Simulation summary

With r2SCAN+rVV10//rev-vdW-DF2, we obtain for the step NH$_3$* + Cl* → NH$_2$* + HCl* on Mo(110) with a preadsorbed Cl coverage of 5.3 nm⁻² (slab cell with a surface area of 1.12 nm²) (remark: the same calculation in rev-vdW-DF2 missed its lab check on clean surfaces' barriers; an adsorbed state may be short-lived) a reverse activation barrier from the separately adsorbed products of 0.29 eV.
Calculations on a Zn atom (neighbours O at 1.88, 2.02 and 2.22 Å; H at 1.60 Å; nearest metal Zn at 2.92 Å; 1.6 Å from the defect) at interstitial H (charge -1; as H on metal; nearest metals Zn at 1.6 Å, Zn at 2.6 Å, Ga at 2.7 Å, Zn at 3.1 Å and In at 3.1 Å) in a-InGaZnO$_4$ at a low density of 5.24 g/cm³ with r2SCAN (remark: such values missed their lab check; a learned potential made the glass; usually not the lowest form at this charge) yield a ⁶⁷Zn quadrupole coupling C_Q (eQV_zz/h) of 31.4 MHz and an electric field gradient asymmetry parameter of 0.65.
Calculations on a Ru interstitial in tetragonal BaTiO$_3$ with HSE06 (remark: the perfect host is probably unstable at 0 K; a lower state may be missing; less sure for a partly filled d or f shell; the host's gap is unsure; this method missed its lab check) yield a trap level E$_t$ − E$_v$ (+4/+3) of 0.80 eV, a trap depth E$_c$ − E$_t$ (+4/+3) of 2.57 eV, a trap level E$_t$ − E$_v$ (+3/+2) of 1.82 eV, a trap depth E$_c$ − E$_t$ (+3/+2) of 1.55 eV, a trap level E$_t$ − E$_v$ (+2/+1) of 2.10 eV and a trap depth E$_c$ − E$_t$ (+2/+1) of 1.26 eV.
Calculations on a C interstitial in low quartz (SiO$_2$) (spin magnetic moments of 0 and 1 μB in charge states 0 and -1, respectively) with HISS (remark: this method missed its lab check) yield a trap level E$_t$ − E$_v$ (0/-1) of 6.39 eV and a trap depth E$_c$ − E$_t$ (0/-1) of 2.58 eV.
With harmonic transition-state theory on RPBE//rev-vdW-DF2, we obtain for C$_2$H$_6$(a) → C$_2$H$_5$(a) + H(a) on the Ru(10$\bar{1}$1) facet a base-10 logarithm of the per-site reverse rate constant in s⁻¹ at 300 °C and unit coverages of 5.6 and a log10 of the reaction probability per gas-surface collision at 300 °C of -10.0.
With RPBE-D3//r2SCAN+rVV10, we obtain for AlMe3 adsorbed on Si(111), with one OH on each top Si atom (coverage 0.87 per nm², intact) (remark: not checked against measurements; an idealized termination; counts from the monomer, though the vapour can be largely dimers) an adsorbate binding energy E$_b$ (more negative = stronger binding) of -0.89 eV.
With PBEsol on r2SCAN geometries, we obtain for a Ru interstitial in trigonal Ta$_2$N [P$\bar{3}$1m, #162] (remark: not checked against measurements; a lower, disordered structure isn't counted) a dissolution energy of Ru, referenced to bulk Ru of 6.82 eV.
With rev-vdW-DF2, we obtain for the band of the O-H stretch of weakly hydrogen-bonded OH bonded to two Al (mixed with the O-H stretch of OH bonded to two Al; one mode per cell) at the reacting site after the step O-H* + SiH2Cl2 → O-SiH2Cl* + HCl on hydroxyl-terminated α-Al$_2$O$_3$(0001) (15.3 μ-OH/nm²) (1.4 nm² per periodic cell) (remark: the product may have lower forms) an average length of the stretching bonds of 0.972 Å.
Calculations on interstitial W in TaSi2 [P6222] with optB86b-vdW on r2SCAN geometries (remark: not checked against measurements) yield a dissolution energy of W, referenced to bulk W of 5.37 eV.
With HSE06-D3(BJ)//r2SCAN+rVV10, we obtain for the ligand transfer O* + CCl4 → O-CCl3* + Cl*, which hands Cl to a top Hf atom (originally bonded to 5 O) on bare amorphous HfO2 (1.19 nm² cell) (remark: not checked against measurements; a lower path may exist; one patch of a glass that a learned potential made) an E$_a$ from the adsorbed state of 0.86 eV, a transition state energy with respect to the separated reactants of -0.12 eV, an E$_b$,rev of 2.10 eV and a highest overall barrier between any state and a later state on the energy profile of 0.86 eV.
With ωB97M-V//ωB97X-D3(BJ), we obtain for the gas-phase dissociative electron attachment e⁻ + HfF(NMe2)3 → HfF(NMe2)2 + NMe2⁻ (remark: not checked against measurements) a thermochemical reaction threshold ΔE(0 K) of 3.65 eV.
Calculations on CH$_2$CHNCH$_2$ adsorbed on the Si-terminated NiSi$_2$(111) surface with detailed balance with unit sticking on r2SCAN+rVV10//rev-vdW-DF2 (remark: the same calculation in rev-vdW-DF2 missed its lab check on binding energies) yield a desorption rate constant at 200 °C, log10(k/s⁻¹) of -4.8, a desorption rate constant at 300 °C, log10(k/s⁻¹) of -0.8 and a desorption rate constant at 400 °C, log10(k/s⁻¹) of 2.1.